Computed values

F on N's site with added H near the interface of Al2O3 on GaN(0001), interface 1 (Al2O3 on Ga-polar GaN(0001)), 6.2 Å into the GaN by HSE06 (remark: one site in one model; not checked against measurements) -> energy released on binding a free H atom, with the defect in charge state +1 both before and after 2.62 eV, Eb vs. free H atom (EF = EV of GaN, positive when bound) 2.45 eV, energy released on binding a free H atom with the Fermi level in the middle of the GaN band gap 1.38 eV, energy cost of removing the bound H as a free atom with EF at the conduction band edge of GaN 1.81 eV
C on O's site with added H near the interface of amorphous HfO2 on amorphous InGaZnO4, 1.0 Å into the amorphous InGaZnO4 from interface 2 by HSE06 (remark: one site in one model; includes a wider rearrangement of the stack; not checked against measurements) -> energy released on binding a free H atom, with the defect in charge state +3 both before and after 3.59 eV, energy released on binding a free H atom, with the defect in charge state +2 both before and after 2.63 eV, energy released on binding a free H atom, with the defect in charge state +1 both before and after 3.55 eV
substitutional P on the Si site with added H near the SiO2/4H-SiC{0001} interface, interface 1 (SiO2 on the silicon face, (0001), of 4H-SiC), 0.8 Å into the 4H-SiC by HSE06 (remark: one site in one model; not checked against measurements) -> energy released on binding a free H atom, with the defect in charge state +1 both before and after 2.35 eV, binding energy relative to an isolated H atom (positive if bound) with the Fermi level at the 4H-SiC valence band maximum 3.28 eV, E_bind(H) (isolated-atom reference, exothermic positive, EF at midgap of 4H-SiC) 2.35 eV
O vacancy with added H near the interface of Al2O3 on the (0001) face of 4H-SiC, depth 0.8 Å from interface 1 into amorphous Al2O3, 4H-SiC Si face (0001) by HSE06 (remark: one site in one model; a lower structure may be missing; the passivant doesn't stay bonded at the defect; not checked against measurements) -> energy released on binding a free H atom, with the defect in charge state +2 both before and after 2.34 eV, binding energy relative to an isolated H atom (positive if bound) with the Fermi level at the 4H-SiC valence band maximum 3.23 eV
missing O atom with H added, near the boundary of amorphous ZrO2 on amorphous Al2O3, z = 0.6 Å into amorphous ZrO2, with z = 0 at interface 1 by HSE06 (remark: one site in one model; a nearby site is lower; a lower state of another sort isn't counted; not checked against measurements) -> energy released on binding a free H atom, with the defect in charge state +1 both before and after 3.19 eV
an N vacancy with added H near the interface of Si2N2O on Si(001), 0.2 Å into the Si from interface 1 by r2SCAN (remark: one site in one model; the defect moves or rebonds away from this site; not checked against measurements) -> energy released on binding a free H atom, with the defect in charge state +1 both before and after 2.07 eV
O vacancy complexed with added hydrogen near the interface of a Si4O5N2 film with its Si(001) substrate, z = 1.5 Å into amorphous Si4O5N2, with z = 0 at interface 1 by HISS (remark: one site in one model; the passivant doesn't stay bonded at the defect; its rebonding leaves an atom further out short of a bond; not checked against measurements) -> energy released on binding a free H atom, with the defect in charge state 0 both before and after 1.15 eV
near-interface Si vacancy with added H at Si3N4 on Si(001), distance from interface 1 into the Si: 1.2 Å by HISS (remark: one site in one model; includes a wider rearrangement of the stack; its rebonding leaves an atom further out short of a bond; not checked against measurements) -> binding energy referenced to a single H atom in vacuum (p-type limit with EF at the Si VBM, positive for exothermic binding) 3.44 eV